First-principles data

Compound, Case, Theory, Remark, "Infrared intensity (per cell, field normal to the surface) [km/mol]"
α-cristobalite SiO2(101) slab bearing 4.9 single silanols (≡Si-OH) per square nanometer of surface, "band of the O-H stretch of weakly hydrogen-bonded OH bonded to Hf and Si (one mode per cell) at the reacting site after the step O-HfCl3* + H2Se → O-HfCl2(SeH)* + HCl (earlier: HfCl4 binds at O-H and loses Cl as HCl), cell covering 1.6 square nanometres", r2SCAN+rVV10, not checked against measurements; the product may have lower forms, 0.3